compound & space group & system & functional & distance between Gd and its nearest neighbor O in the +1 charge state [angstrom] & off-centre displacement of the Gd atom at charge +1 [angstrom] \\
\hline
Mg1 O2 Zn1 & Pmc2$_{1}$ & Gd$_{\mathrm{Zn}}$ center, ordered alloy & DD-RSH-CAM & 2.14 & 0.10 \\